{"compound": "Re2C", "space_group": "P6_3/mmc", "method": "DFT-PBE", "ΔHf [eV/atom]": -0.1}
{"compound": "(100)-oriented LuOs2Si2 surface", "space_group": "I4/mmm", "system": "6.2 Å film", "method": "DFT (r2SCAN)", "work function φ [eV]": 4.5}
{"compound": "(101)-oriented bct In surface", "system": "16.6 Å film", "method": "DFT-PBE", "work function φ [eV]": 3.8, "measured": "In (tetragonal, I4/mmm): work function = 4.12 eV"}
{"compound": "CsCNO", "space_group": "Pnma", "system": "(100) surface, 7.8 Å film", "method": "DFT-PBEsol", "surface energy σ [J/m2]": 0.1}
{"compound": "InGa2Sb3", "space_group": "Imm2", "method": "PET-MAD-S 1.6+D3(BJ) (machine-learned potential)", "incompressibility [GPa]": 47}
{"compound": "Rb2GeS3", "space_group": "C2/m", "system": "N substituting for S (6-fold site), 16.7% N", "method": "HSE06@PBE", "remark": "doubtful", "calculated largest gap near EF [eV]": 2.029}
{"compound": "(010)-oriented Sc4AlInN6 surface", "space_group": "Pmmn", "system": "4.7 Å film", "method": "DFT-PBE", "surface energy σ [J/m2]": 2.8}
{"compound": "(11-20)-oriented Cd3Se2Te surface", "space_group": "P3m1", "system": "4.4 Å film", "method": "DFT-PBE", "remark": "doubtful: it includes the strain energy of another functional's geometry", "surface energy σ [J/m2]": 0.2}
{"compound": "rocksalt YN", "space_group": "Fm-3m", "method": "PET-OMat-S (machine-learned potential)", "incompressibility [GPa]": 154}
{"compound": "IrPtSi2", "space_group": "P2_1/m", "system": "neutral Ir self-interstitial (Ir(i)), 32-atom cell", "method": "DFT-PBE", "N(E) within ~0.4 eV of EF [states/eV per atom]": 0.236}
{"compound": "(10-10)-oriented MoN surface", "space_group": "P6_3/mmc", "system": "5.0 Å film", "method": "DFT-PBE", "work function φ [eV]": 4.4, "measured": "MoN (phase not stated): work function = 5.33 eV (capacitor top electrode material)"}
{"compound": "(010)-oriented In3PAs2 surface", "space_group": "Imm2", "system": "12.8 Å film", "method": "PW91", "E_vac − E_VBM [eV]": 4.9}
{"compound": "(100)-oriented Ba2PdO3 surface", "space_group": "Immm", "system": "5.8 Å film", "method": "DFT-PBEsol", "calculated electronic band gap [eV]": 0.0}
{"compound": "(10-10)-oriented Ba2SrPt3Sb3 surface", "space_group": "R32", "system": "6.8 Å film", "method": "DFT-PBEsol", "surface energy σ [J/m2]": 0.8}
{"compound": "In3SbP2", "space_group": "I-4m2", "method": "DFT-PBE", "remark": "doubtful: the cell and its end members may not have kept one structure", "mixing enthalpy with respect to F-43m InSb and F-43m InP [meV/atom]": 44.14}
{"compound": "TiTaAl4", "space_group": "P2/m", "method": "PET-OMat-S (machine-learned potential)", "remark": "without LO-TO splitting", "highest optical phonon frequency at Γ [1/cm]": 349}
{"compound": "(11-20)-oriented NiAs-type IrSn surface", "system": "4.0 Å film", "method": "DFT-PBE", "surface energy σ [J/m2]": 1.4}
{"compound": "(010)-oriented Na2MnCl4 surface", "space_group": "Pbam", "system": "5.9 Å film", "method": "DFT-PBEsol", "E_vac − E_VBM [eV]": 5.2}
{"compound": "PbF4", "space_group": "I4/mmm", "system": "sheet, 2 layers", "method": "DFT (LDA)", "calculated minimum direct band gap [eV]": 2.009}
{"compound": "LiCuAg6O4", "space_group": "C2", "system": "N substituting for O, 1 in 8", "method": "DFT-PBE", "cell parameter a [Å]": 8.443, "length of lattice vector b [Å]": 9.832, "lattice constant c [Å]": 5.785, "avg. dopant–NN distance (5 neighbors) [Å]": 2.080, "ΔV_atom/V_atom [%]": 0.162}
{"compound": "(100)-oriented CoFe surface", "space_group": "C2/m", "system": "8.5 Å film", "method": "DFT-PBE", "work function φ [eV]": 4.1}
{"compound": "(110)-oriented Ti2AgCu surface", "space_group": "P4mm", "system": "6.7 Å film", "method": "DFT-PBEsol", "surface energy σ [J/m2]": 1.9}
{"compound": "CoPdNi6Ge4Si4", "space_group": "Cm", "method": "DFT (LDA)", "N(E) within ~0.4 eV of EF [states/eV per atom]": 0.330}
{"compound": "(100)-oriented rutile GeO2 surface", "space_group": "P4_2/mnm", "system": "15.6 Å film", "method": "revPBE", "remark": "doubtful: it includes the strain energy of another functional's geometry", "surface energy σ [J/m2]": 0.6}